r2SCAN predicts that interfacial W in the Ir(111)/N-TiN(111) coincidence interface (N-terminated TiN) (most stable site, one solute atom per 1.02 nm², matched at 16:13 surface cells, rotated by 13.9°, TiN strained by 0.8% and 0.8%) (remark: an idealized interface, with no sites tried inside the TiN) has a r_min(W–N) measured from the solute of 2.08 Å, a r_min(W–Ir) measured from the solute of 2.60 Å, a W solute charge from Bader analysis of 1.67 e, a Hirshfeld spin moment of the W solute of 0.00 μB and a W solute Voronoi volume of 13.1 Å3.